Formula; Symmetry; System; Method; Remark; Surface energy γ [J m-2]; observed
(001)-oriented bct tin surface; I4/mmm, no. 139; 6.7 Å film; r²SCAN; -; 0.2; Sn (I41/amd): mean surface energy 0.685 J/m² (at the melting point)
(001)-oriented AgCaLaTe3 surface; P2_1/m, no. 11; 9.5 Å film; HSE06; doubtful: it includes the strain energy of another functional's geometry; 0.2; -
(10-10)-oriented Al3CoNi2Zr3 surface; P-62m, no. 189; 5.9 Å film; HSE12; doubtful: it includes the strain energy of another functional's geometry; 2.2; -
Ti4RhPd; P4/mmm; (101) surface, 11.6 Å film; LDA; doubtful: it includes the strain energy of another functional's geometry; 2.6; -